## LiNbO3-type MgTiO₃ [R3c, no. 161]
PBE results
elastic constant C13: 83.64 GPa
elastic constant C33: 249.1 GPa
elastic constant C44: 63.61 GPa
Poisson's ratio (Hill average): 0.288
longitudinal speed of sound in a polycrystal: 8.239 km/s
transverse speed of sound in a polycrystal: 4.499 km/s
measured: MgTiO3 (ilmenite structure, R-3): longitudinal speed of sound = 8.38 km/s (polycrystal), transverse speed of sound = 4.49 km/s (polycrystal)

## Ag₅CdGe₂ [Pmm2, no. 25]
PBEsol results
volume: 17 Å³ per atom

## CsGeBrI₂ [P4/mmm, no. 123]
WC results
computed smallest direct gap: 0.444 eV

## TlKMnF₄ [I4mm, no. 107]
PBEsol+U results
mean electron effective mass: 0.65 electron masses

## GaAl3O6 [R-3], +2% biaxial strain in the (0001) plane
PBEsol results
energy relative to the unstrained cell: 11.04 meV/atom
mean in-plane stress, positive in tension: 9.441 GPa

## SnSi₄C₂Ge₃ [Cm, no. 8], (001) plane strained biaxially by +2%
GFN1-xTB (tight binding) results
volume: 19 Å³ per atom

## PbTe [Fm-3m, no. 225], constrained to the SnTe lattice
PBEsol results
mean distance to the nearest neighbour: 3.142 Å
mean distance from the Pb site to its 6 nearest neighbours: 3.142 Å

## Ag4SeTe [Pc], at 1.5 GPa
r2SCAN results
longest distance from Te to its first shell of neighbours: 3.131 Å
change in volume: -2.484 %

## MgZnAsF [P-6m2, no. 187]
PET-MAD-S 1.6+D3(BJ) (machine-learned potential) results
formation energy: -1.4 eV per atom

## Sn3Zn2CdS3Se3 [P31m]
r2SCAN results
volume: 29 Å³ per atom

## Ni
PBE results
elastic Debye temperature: 484.4 K
measured: Debye temperature = 440 K (calorimetric, fit at T near theta/2)

## VI2 [P-3m1]
PBE+D3(BJ) results
computed band gap: 1.0 eV

## NbOI₂ [C2, no. 5], uniaxial [001] strain of -1%
PBE0@PBE results
computed smallest direct gap: 2.447 eV

## InAuS₃ [Cc, no. 9], (001) plane strained biaxially by +0.75%
PET-OMAD-S (machine-learned potential) results
volume: 24 Å³ per atom

## Hf2GeSiO8 [R3m]
PW91 results
computed band gap: 4.5 eV

## FeNi [Pm-3m]
PBEsol results
density of states within about 0.2 eV of the Fermi level: 1.570 states/eV per atom
spin polarisation near the Fermi level: -81.62 %
largest spin moment on one atom: 2.742 μB
energy relative to the CuPt type structure: 90.95 meV/atom
measured: Fe0.5Ni0.5 (alloy, Fm-3m): ordered moment = 2.6 μB (for Fe, neutron diffraction and magnetometry)